Ga4TeSe3 (P3m1, #156) by DFT-LDA → energy per atom referenced to the P-3m1-ordered phase with 17% unlike pairs -0.117 meV atom⁻¹, hole effective mass (harmonic mean over directions) 0.156 m0
Sn3S4Se2 (P-3m1), P-3m1 order with 33% unlike pairs by PET-MAD-S 1.6+D3(BJ) (machine-learned potential) → energy per atom referenced to the P-3m1-ordered phase with 17% unlike pairs 2.459 meV atom⁻¹